DFT results

According to DFT-HSE06, the (010) RuSb surface (Pnma) (5.7 Å thick film) has a work function Φ of 4.59 eV.

According to mBEEF, the (110) Mg$_{2}$Hf$_{2}$Ti surface (I4/mmm) (8.5 Å thick film) (remark: doubtful: it includes the strain energy of another functional's geometry) has an E$_{surf}$ of 1.50 J/m2.

At the DFT-r2SCAN level, the (101) AgCu$_{9}$ surface (P4/mmm) (5.1 Å thick film) shows a work function Φ of 4.42 eV.

At the WC level, the (10$\bar{1}$0) Ag$_{3}$Cu surface (P6$_{3}$/mmc) (9.7 Å thick film) (remark: doubtful: it includes the strain energy of another functional's geometry) shows an E$_{surf}$ of 1.27 J/m2.

At the DFT-HSE06 level, the (010) α-PbO$_{2}$ surface (Pbcn) (5.9 Å thick film) shows an ionisation energy of 8.50 eV.

At the DFT-PBEsol level, Pd$_{3}$Pt$_{3}$NiSn (Amm2) shows a computed E$_{g}$ of 0.00 eV.

At the AM05 level, Mg substituting for Nb (5-fold site) in γ-Nb4N3 (I4/mmm) (25% Mg) shows a D(E) averaged from about 0.4 eV below to about 0.4 eV above E$_{F}$ of 0.345 states/eV per atom.

At the HSEsol level, LaNi2Ga (P63/mmc) shows a computed E$_{g}$ of 0.00 eV.